Simulation summary

crystal & system & functional & remark & quadrupole coupling C_Q of ⁷¹Ga [MHz] & field-gradient asymmetry η \\
\hline
amorphous InGaZnO$_{4}$ quenched at 270 K/ps & Ga atom (neighbours O at 1.82, 1.87 and 1.91 Å; H at 1.55 Å; nearest metal Ga at 3.12 Å; 1.55 Å from the defect) at an O vacancy holding one H (charge -1; as H on metal; the missing O was bonded to 1 In, 1 Ga and 2 Zn; nearest metals Ga at 1.9 Å, Zn at 2.4 Å, Zn at 2.5 Å, In at 2.9 Å and Ga at 3.4 Å) & LAK on r²SCAN geometries & such values missed their lab check; a learned potential made the glass; it may ionize in a larger cell; metals trap two of the electrons, and in HSE06 such forms are almost never as stable as charge +1; the sign means little, as η is near 1 & -24.0 & 0.99 \\